gas-phase dissociative electron attachment e⁻ + Sc(SiMe3)Cl2 → ScCl2 + SiMe3⁻
functional: CCSD(T)//ωB97X-D3(BJ)
remark: not checked against measurements
minimum energy thermochemically required for the reaction at 0 K: 1.72 eV

reaction SiH4* → SiH3* + H* on Ni-terminated δ-Ni2Si(100) (axes b < a < c) precovered with 1.9 (EtCp) per nm², 1.57 nm² surface supercell
functional: harmonic transition-state theory on rev-vdW-DF2
remark: this method missed its lab check on clean surfaces' barriers; any barrier to entering the layer is left out
decadic logarithm of the reactive sticking coefficient at 300 °C in the absence of blocking by the layer: 0.0